DFT results

| crystal | symmetry | case | functional | remark | computed Eg (direct) [eV] |
|---|---|---|---|---|---|
| BiAs₃Se₂Te₄ | R3m | - | DFT-LDA | doubtful: the gap is so narrow that the bands may be crossed or inverted | 0.039 |
| SnGe₂STe₂ | Cm | uniaxial strain ∥ [010]: +1% | DFT-LDA | - | 0.585 |